Computed values

When a neutral antimony monovacancy in monoclinic Sr2ZnNSb [P2_1/m, No. 11] (30-atom cell) is calculated with TM (remark: doubtful: the moment doesn't fit the electron count, so bands are partly filled on this k-mesh), the total magnetic moment per cell is 0.828 μB and the largest local spin magnetic moment μ_spin is 0.022 μB.
We ran r2SCAN meta-GGA on germanium-site molybdenum in half-Heusler TiPtGe [F-43m, No. 216] (12.5% Mo) and found that its total magnetic moment per cell is 2 μB and its largest local spin magnetic moment μ_spin is 1.176 μB.
When tellurium-site lithium in α-tellurium dioxide (6.25% Li) is calculated with PBEsol+D3(BJ), the total magnetic moment per cell is 1 μB and the largest local spin magnetic moment μ_spin is 0.135 μB.
When germanium-site cadmium in orthorhombic copper germanate (1 in 6) is calculated with DFT-LDA (remark: not the ground state), the total magnetic moment per cell is 4.017 μB and the largest local spin magnetic moment μ_spin is 0.584 μB.
When a neutral fluorine interstitial defect in rhombohedral RaB2PbO6 [R-3, No. 148] (30-atom cell) is calculated with r2SCAN+rVV10, the total magnetic moment per cell is 1 μB and the largest local spin magnetic moment μ_spin is 0.116 μB.
We ran DFT-LDA on a neutral B vacancy (site 2 of 3) in Fe3B7O13Cl [R3c] (48-atom cell) and found that its total magnetic moment per cell is 27 μB and its largest local spin magnetic moment μ_spin is 3.317 μB.
We ran DFT-LDA on sulfur-site bismuth in chalcopyrite silver aluminum sulfide (1 in 16) and found that its total magnetic moment per cell is 1 μB and its largest local spin magnetic moment μ_spin is 0.567 μB.
When Ru substituting for In (site 4 of 4) in In6P5As [Pmm2] (1 in 12) is calculated with r2SCAN meta-GGA (remark: doubtful: the moment doesn't fit the electron count, so bands are partly filled on this k-mesh), the total magnetic moment per cell is 0.889 μB and the largest local spin magnetic moment μ_spin is 0.425 μB.
When a neutral fluorine monovacancy in trigonal manganese(II) fluorosulfate [P-3, No. 147] (33-atom cell) is calculated with rVV10, the total magnetic moment per cell is 14 μB.
We ran DFT-LDA on antimony-site molybdenum (5-fold site) in orthorhombic antimony trisulfide (1 in 16) and found that its total magnetic moment per cell is 3 μB and its largest local spin magnetic moment μ_spin is 2.257 μB.
We ran rVV10 on a neutral molybdenum monovacancy (site 2 of 2) in hexagonal Mo3VSe8 [P-6m2, No. 187] (36-atom cell) (remark: doubtful) and found that its total magnetic moment per cell is 2.875 μB.
We ran DFT-LDA on F substituting for O (site 5 of 7) in BaV2P4O14 [P-1] (1 in 28) and found that its total magnetic moment per cell is 9 μB and its largest local spin magnetic moment μ_spin is 2.097 μB.
We ran DFT (PBEsol) on a neutral antimony monovacancy (site 1 of 2) in orthorhombic Al5P2Sb3 [Imm2, No. 44] (30-atom cell) (remark: doubtful: the moment doesn't fit the electron count, so bands are partly filled on this k-mesh) and found that its total magnetic moment per cell is 0.556 μB and its largest local spin magnetic moment μ_spin is 0.104 μB.
We ran DD-PBE0 on I substituting for Te in CoTeBr [Cm] (1 in 12) (remark: doubtful: the k-mesh, or the interpolation on it, may be too coarse) and found that its total magnetic moment per cell is 3 μB and its largest local spin magnetic moment μ_spin is 1.837 μB.
We ran r2SCAN+rVV10 on copper-site titanium in anti-ReO3 copper nitride (1 in 24) (remark: doubtful: the moment doesn't fit the electron count, so bands are partly filled on this k-mesh) and found that its total magnetic moment per cell is 1.599 μB and its largest local spin magnetic moment μ_spin is 0.770 μB.
When a neutral lithium monovacancy in tetragonal Na2LiTaS4 [P-42m, No. 111] (32-atom cell) is calculated with vdW-DF-cx, the total magnetic moment per cell is 1 μB and the largest local spin magnetic moment μ_spin is 0.197 μB.